First-principles data

Formula	Space group	Case	Functional	Result
intermetallic SrPdCu₄	P6̄m2	-	GAM	density of states within about 0.2 eV of the Fermi level 0.312 states/eV per atom
YGe₃ (yttrium germanide)	Cmcm	under 8 GPa	r2SCAN meta-GGA	longest distance from Y to its first shell of neighbours 3.155 Å; change in volume -7.988 %